Simulation summary

Within PET-OMat-S (machine-learned potential), InB4Sb5 (Imm2) is found to have an E_form of 0.41 eV atom⁻¹.